First-principles data

With r2SCAN+rVV10, we obtain for Nb2RhS6 [C2/m, no. 12] an interband imaginary permittivity ε″ at 0.5 eV of 9.5, an interband imaginary permittivity ε″ at 0.75 eV of 11, an interband imaginary permittivity ε″ at 1 eV of 5.8, an interband imaginary permittivity ε″ at 1.25 eV of 5.1, an interband imaginary permittivity ε″ at 1.5 eV of 5.5 and an interband imaginary permittivity ε″ at 2 eV of 8.5.
Calculations on W3Rh3Pt2 [Pmmm] with r²SCAN yield an interband imaginary permittivity ε″ at 3 eV of 24 and an interband imaginary permittivity ε″ at 5 eV of 11.
Calculations on LaPdZn4 [Pmma, no. 51] with r²SCAN yield an interband imaginary permittivity ε″ at 0.5 eV of 84, an interband imaginary permittivity ε″ at 0.75 eV of 56, an interband imaginary permittivity ε″ at 1 eV of 34, an interband imaginary permittivity ε″ at 1.25 eV of 25, an interband imaginary permittivity ε″ at 1.5 eV of 20 and an interband imaginary permittivity ε″ at 2 eV of 19.
Calculations on Ag2Ca2Ge2Sr [R-3m, no. 166] with r²SCAN yield an interband imaginary permittivity ε″ at 3 eV of 13 and an interband imaginary permittivity ε″ at 5 eV of 5.4.
Calculations on OSc6Sn2 [Fm-3m, no. 225] with r²SCAN yield an interband imaginary permittivity ε″ at 3 eV of 11 and an interband imaginary permittivity ε″ at 5 eV of 9.2.
Calculations on Ga3PdSc3 [C2/m, no. 12] with r²SCAN yield an interband imaginary permittivity ε″ at 3 eV of 9.3 and an interband imaginary permittivity ε″ at 5 eV of 10.
Calculations on filled skutterudite Co4P12Yb with r²SCAN yield an interband imaginary permittivity ε″ at 3 eV of 23 and an interband imaginary permittivity ε″ at 5 eV of 18.
Calculations on AlIn2Zr [I-4m2, no. 119] with r²SCAN yield an interband imaginary permittivity ε″ at 0.5 eV of 18, an interband imaginary permittivity ε″ at 0.75 eV of 17, an interband imaginary permittivity ε″ at 1 eV of 11, an interband imaginary permittivity ε″ at 1.25 eV of 13, an interband imaginary permittivity ε″ at 1.5 eV of 18 and an interband imaginary permittivity ε″ at 2 eV of 23.